Calculated properties

Task: estimate the HSE06 result for KNiPS4 (P42/mnm, No. 136).
Answer: computed widest DOS gap near the Fermi level EF 2.961 eV and computed gap between the highest occupied and lowest unoccupied levels 2.961 eV

Task: estimate the PBE0@PBE result for rock salt CdS.
Answer: computed widest DOS gap near the Fermi level EF 1.804 eV and computed gap between the highest occupied and lowest unoccupied levels 1.804 eV
As measured, CdS (wurtzite, P63mc) has a band gap of 2.45 eV (direct).